Computed values

Calculations on monoclinic CaGeTe₂ (Pm, no. 6) with r²SCAN+rVV10 (remark: the crystal is unstable) yield an energy to give off solid Te of -0.05 eV per Te atom.
Calculations on rhombohedral K₂CaSc₂Te₅ (R3m, no. 160) with DFT-r2SCAN (remark: the crystal is unstable) yield an energy to give off solid Te of 2.50 eV per Te atom.